{"formula": "Ba2SiGeO6", "sg": "P2_1, No. 4", "xc": "MACE-MPA-0 (machine-learned potential)", "transverse speed of sound in a polycrystal [km/s]": 2.405, "elastic Debye temperature [K]": 308.5}